Computed values

- Ti6AuAs2 (10-10) (No. 189), 6.1 Å slab: HSE06 theoretical band-gap energy 0.0 eV
- MgInVCl6 (P312): N12-SX largest local magnetic moment (spin contribution) 1.945 Bohr magnetons
- Sr3IrO6 (No. 14), K_{Sr} (8-fold site), sublattice concentration 1/12: PBEsol (remark: not the ground state; doubtful: the cell isn't fully relaxed) total magnetization of the cell 5.131 Bohr magnetons, largest local magnetic moment (spin contribution) 1.098 Bohr magnetons
- pyrite-type SnO2 (Pa-3), Li substituting for Sn, 1 in 16: r2SCAN total magnetization of the cell 3 Bohr magnetons, largest local magnetic moment (spin contribution) 0.382 Bohr magnetons
- Y2ZnSn (001) (No. 11), 7.9 Å slab: SOGGA electron work function 2.7 eV
- D019 Co3Pt (0001), 8.2 Å slab: EAM (force field) surface energy σ 2.3 J/m²
- MoBiF6 (R-3), (10-10) surface, 4.9 Å film: WC valence band maximum below the vacuum level 4.9 eV
- Be4SeTe3 (P-4m2), As substituting for Se, 1 in 8: HSE06 theoretical largest gap near EF 2.527 eV, theoretical HOMO-LUMO energy gap ΔEHL 0.000 eV
- Ti3Sn (010) (No. 63), 5.2 Å slab: PBEsol electron work function 4.3 eV
- Ruddlesden-Popper Ba2SnO4 (I4/mmm), As substituting for O (next to 1 Sn), 1 in 20: HSE06 (remark: doubtful: it includes the strain energy of another functional's geometry) substitution energy 6.2 eV
- Pd13Te3 (No. 227): PBEsol DOS near EF (about ±0.4 eV) 0.583 states/eV per atom
- Pt5Al (100) (No. 12), 11.5 Å slab: PET-OMAD-S (machine-learned potential) surface energy σ 1.7 J/m²
- CoPd (R-3m), (10-11) surface, 9.1 Å film: PBEsol electron work function 4.9 eV
- D022 NbAl3 (100), 3.8 Å slab: rev-vdW-DF2 electron work function 4.3 eV
- Hf2ZrC2N (P-3m1), (10-10) surface, 5.6 Å film: r2SCAN average nearest-neighbor distance 2.086 Å, film thickness (nucleus to nucleus) 4.323 Å, shortest nearest-neighbor distance 2.052 Å
- La2Pd6Sn (No. 147), La_{i}⁰, 27-atom host supercell, chemical potentials taken from the elemental phases: PET-MAD-S 1.6 (machine-learned potential) ΔEf 2.1 eV